DFT results

r²SCAN predicts that Ru$_{5}$Al$_{8}$ [#139] has a computed band gap of 0.0 eV.
r²SCAN gives GaRhSe3 [Pnma] a formation energy of -0.6 eV/atom.
r²SCAN+rVV10 predicts that Sr$_{2}$CaF$_{6}$ [#139] has a bulk modulus of 82 GPa.
r²SCAN gives the (20-1) surface of Cs2SnSe3 [C2/m] a surface energy of 0.2 J/m2.